{"compound": "InGaZnO4 (amorphous)", "system": "O atom (bonded to 2 Ga and 1 Zn; 2.92 Å from the defect) at interstitial H (charge -1; as H on metal; nearest metals Zn at 1.6 Å, In at 2.0 Å, Zn at 2.5 Å, Zn at 2.5 Å and Ga at 3.0 Å)", "method": "LAK on r²SCAN geometries", "remark": "such values missed their lab check; a learned potential made the glass; usually not the lowest form at this charge", "quadrupole coupling C_Q of ¹⁷O [MHz]": 4.99}